hydrogen-passivated silicon (111) surface, reaction GaCH3(g) + H* → GaH(CH3)* (insertion in a surface bond) at a surface Si atom, cell cross-section 1.15 nm² parallel to the surface; transition-state theory on HSE06-D3(BJ)//r2SCAN+rVV10 (remark: not checked against measurements); common logarithm of the rate constant in s⁻¹ for the adsorbed reactant to cross the barrier at 800 °C: 9.3; common logarithm of the rate constant in s⁻¹ for the adsorbed reactant to cross the barrier at 1000 °C: 9.7
α-cristobalite SiO2(101) with 4.9 single silanols per nm², reaction O-B(OiPr)2* + H2O → O-B(OH)(OiPr)* + iPrOH (co-reactant's ligand exchange; following O-H* + B(OiPr)3 → O-B(OiPr)2* + iPrOH; the grafted B is bonded to one O of the surface), 1.63 nm² cell; transition-state theory on r2SCAN+rVV10 (remark: this method missed its lab check on barriers; the products lie above the transition state); lg(k/s⁻¹) for passage over the barrier from the adsorbed state at 300 °C: 6.4; lg(k/s⁻¹) for passage over the barrier from the adsorbed state at 400 °C: 7.1